{"formula": "RbCaIrH6", "sg": "F-43m", "xc": "r²SCAN", "remark": "without LO-TO splitting", "highest zone-center phonon frequency [cm⁻¹]": 2035}